Simulation summary

With r²SCAN-D4/SMD//B3LYP-D4, we obtain for the cleavage of the Ge–Si bond by aqueous NH2O⁻ in the GeH(SiH3)(OH)-SiH3 cluster model of SiGe (microsolvated by 3 extra waters, 1 mol/L etchant, associative route, not the most favorable path found) (remark: this method missed its lab check; rough, as a constrained structure stands in for a saddle; ωB97M-V's barriers for Ge and SiGe are far above those from measured etch rates) an activation free energy at 25 °C (largest rise from the reactants or any earlier minimum) of 92.5 kJ mol⁻¹.
With HSE06 on r²SCAN geometries, we obtain for a Ga atom (bonded to 4 O; 3.38 Å from the defect) at interstitial H (charge +1; as a hydroxyl; nearest metals Zn at 2.4 Å, Ga at 2.4 Å, In at 2.6 Å, In at 2.6 Å and In at 2.7 Å) in In-Ga-Zn oxide (amorphous, 1:2:1 metal atomic ratio) (remark: such values missed their lab check; a learned potential made the glass) a ⁷¹Ga quadrupole coupling C_Q (eQV_zz/h) of 17.5 MHz.
Calculations on the band of the O-H stretch of OH bonded to Si (one mode per cell) at the reacting site before the step O-H* + O-Hf(OH)3* → (O)2Hf(OH)2* + H2O (earlier: HfCl4 binds at O-H and loses Cl as HCl, then H2O replaces the grafted group's Cl with OH, releasing HCl (three times)) on amorphous SiO2 with 4.1 OH/nm² (1.5 nm² surface cell) with rev-vdW-DF2 (remark: not checked against measurements; one small patch, and a learned potential made the glass) yield an IR band intensity per simulation cell (electric field along the surface normal) of 18 km/mol.
With r²SCAN+rVV10, we obtain for the reaction B-C + CH3OH → B-OCH3 + H-C of one molecule with one B-C bond in a-SiBCN containing 8 at.% H (Si28B24N54C8H10 cell) (at one 1.6 Å bond picked as typical, with the attacked B bonded to 2 N and 1 C, and the leaving C to 2 B and 2 Si at angles of 92°, 118° and 121° to the bond, in the product) (remark: the glass is a bond-switching model) a distance of the departing carbon atom from the attacked boron atom of 2.59 Å, a r(B_attacked–O_molecule) of 1.36 Å, a distance between the attacking molecule's oxygen and the transferring hydrogen of 1.77 Å and a distance between the leaving C and the transferred H of 1.08 Å.